Computed values

formula  space group  method  result
MgGeSe2  R-3m  LDA  calculated E$_{g}$ 0.7 eV
tetragonal Ti$_{2}$AgIn  P4/mmm  GGA-PBEsol  lowest zone-centre optic mode frequency (negative when imaginary) 109.6 1/cm